gaseous HOCH2CH2OH, name: ethylene glycol by ωB97X-D3(BJ) -> shortest C-O bond length 1.415 Å, longest C-O bond length 1.427 Å, O-H bond length 0.964 Å, shortest C-H bond length 1.093 Å, longest C-H bond length 1.099 Å, C-C distance 1.514 Å
acid hydrolysis of the Sn–O bond in the SnO2 cluster model Sn(OH)3-OSn(OH)3 by aqueous H3O⁺, hydrolysis in 1 M etchant with 2 extra explicit solvent waters by ωB97M-V/C-PCM//B3LYP-D4 (remark: this method missed its lab check; the change with temperature is unreliable; the metal has fewer neighbors than in many solids, so may react far more easily than its film; the metal may hold too few waters; ωB97M-V's barriers on metals are below measured ones; forms with a further bridge, which can be much lower, were left out) -> log10 of the Eyring rate per bond in s⁻¹ (80 °C, 1 mol/L of etchant) 3.4, log10 of the Eyring rate per bond in s⁻¹ (160 °C, 1 mol/L of etchant) 5.0
HfO2 (amorphous, 6.7 surface F per nm²), (dimethylamino)trimethylsilane adsorbed, 1.19 nm² of surface per supercell by transition-state theory on optB88-vdW//r2SCAN+rVV10 (remark: not checked against measurements; one patch of a glass that a learned potential made; the slab has a lower form) -> Arrhenius activation energy of molecular desorption (250 °C) 1.43 eV, log10 of the rate constant of molecular desorption in s⁻¹ (150 °C) 2.4, log10 of the rate constant of molecular desorption in s⁻¹ (250 °C) 5.6, log10 of the rate constant of molecular desorption in s⁻¹ (350 °C) 7.8, log10 of the rate constant of molecular desorption in s⁻¹ (450 °C) 9.4
reaction of [Co(H2O)6]²⁺ with C4H4O6²⁻ in water to give [Co(C4H4O6)(H2O)3] and 3 H2O, ligand, in any protonation state: L-tartrate by ωB97M-V/C-PCM//B3LYP-D4 with no outer waters (remark: the same calculation in ωB97M-V/SMD missed its lab check) -> log10 of the binding constant at 25 °C 15.4
sapphire (Al2O3), hydrogen–vacancy complex (H_i–Va_O), charge -3, C1 symmetry, local vibrational mode: the 2nd highest of 3 by HSE06 at r2SCAN's lattice -> harmonic wavenumber 1505 cm-1
rutile TiO2 with 2 Al_Ti and 1 V_O per 8-f.u. cell, a single unstressed quasi-random cell by LDA (remark: not checked against measurements) -> energy relative to 0.75 rutile TiO2 + 0.125 corundum Al2O3 242.4 meV per formula unit
clean TiN (100) facet, tetrakis(dimethylamido)hafnium adsorbed on a full inhibitor layer of 3-hexyne (bound by hexyne → C6H9* + ½ H2; 2.8 per nm²), 1.78 nm² of surface per supercell by transition-state theory on r2SCAN+rVV10 (remark: not checked against measurements; its electronic state is in doubt; with estimated vibrations) -> log10 of the rate constant of molecular desorption in s⁻¹ (150 °C) 11.8
B4 OZn, chromium interstitial migration, path: the lowest for long-range travel within one plane, charge +3 by r2SCAN (remark: not checked against measurements) -> migration barrier 1.35 eV, migration volume (positive if pressure raises the barrier) 6.9 Å³
amorphous In-Ga-Zn oxide (In:Ga:Zn = 5:1:6), Ga atom (neighbours O at 1.82, 1.82, 1.84 and 1.88 Å; nearest metal Zn at 3.15 Å), defect-free, quenched sample 4 by LAK ΔSCF on r2SCAN geometries (remark: not checked against measurements; a learned potential made the glass) -> core-level Ga 2p binding-energy shift (relative to its element's mean in the defect-free film) 0.04 eV
single Cu atom on freestanding 1H-MoTe2 monolayer with an Te divacancy formed by removing the top and bottom Te atoms of one column, adsorption minimum, periodically repeated 61-atom sheet by HSE06+rVV10 on r2SCAN+rVV10 geometries -> highest filled level relative to the vacuum (on the atom's side) -4.99 eV, lowest empty level relative to the vacuum (on the atom's side) -3.87 eV
Sr-substituted polar orthorhombic ZrO2 with Sr on 6.25% of cation sites and 3.12% of the O sites vacant to compensate it, σ = 0, single SQS configuration, Zr30Sr2O62 by r2SCAN+rVV10 -> volume per cation site 34.42 Å³, mean polar displacement of the anions from their fluorite sites 0.277 Å
gas-phase reaction W(OEt)5 → WH(OEt)4 + MeCHO by r2SCAN-D4//PBE0-D3(BJ) (remark: not checked against measurements; the saddle lies below the separated products) -> activation enthalpy at 298 K (one step) 150.0 kJ/mol
amorphous In-Zn-O with In:Zn = 1:1, O atom (bonded to 2 In and 2 Zn at 1.92 to 2.44 Å), undefected host, quenched structure no. 2 by r2SCAN with semicore states (remark: such values missed their lab check; a learned potential made the glass) -> quadrupole coupling C_Q of ¹⁷O -1.22 MHz
the reactant complex of the gas-phase reaction Si(CH3)3(OCH3) + Si(O)(OSiH3)3 → Si(CH2)(CH3)2(OCH3) + Si(OH)(OSiH3)3, doublet; second reactant: a molecular model of a non-bridging oxygen, which is an Si-O radical; surface modeled: silica by PBE0-D3(BJ)//ωB97X-D3(BJ) (remark: not checked against measurements) -> enthalpy at 298 K relative to the separated reactants -39.3 kJ/mol
amorphous mixed oxide of indium, gallium and zinc in the atomic proportions 2:1:1, Zn atom (bonded to 4 O at 1.95 to 2.06 Å), undefected host, quenched structure no. 3 by r2SCAN with semicore states (remark: such values missed their lab check; a learned potential made the glass) -> quadrupole coupling C_Q of ⁶⁷Zn -21.0 MHz
(Al,Y):ZrO2, tetragonal P42/nmc, 3.12% Al plus 3.12% Y cation-site substitution with compensating vacancies on 1.56% of O sites, σ = 0, single SQS configuration, Zr30AlYO63 by r2SCAN+rVV10 -> mean Born effective charge of Al 3.21 e, mean Born effective charge of Zr 5.39 e, mean Born effective charge of Y 4.00 e, mean Born effective charge of O -2.68 e